First-principles data

1. Co6PtCu in Fm-3m: r²SCAN magnetic moment per atom 1.5 μB per atom
2. Fe6Pd in P4/nmm: r²SCAN magnetic moment per atom 2.4 μB per atom
3. AgHf2O3(BO3) in P321: r²SCAN magnetic moment per atom 0.0 μB per atom
4. TaB6 in P3m1: r²SCAN (remark: the magnetic order is undecided) magnetic moment per atom 0.0 μB per atom
5. Al2MoO6 in P-31m: r²SCAN magnetic moment per atom 0.0 μB per atom
6. ScSiCN in P6_3mc: r²SCAN magnetic moment per atom 0.0 μB per atom
7. La2FeGe4 in Amm2: r²SCAN magnetic moment per atom 0.0 μB per atom
8. Ti3CrCo4Si4 in Pm: r²SCAN magnetic moment per atom 0.0 μB per atom